According to GGA-PBE, trigonal Al2GaPt2 [P3m1, trigonal] has an atomic volume of 16.5 A^3/atom.

At the GGA-PBE level, trigonal Zn4GeSiO8 [P3m1, trigonal] shows an atomic volume of 11.4 A^3/atom.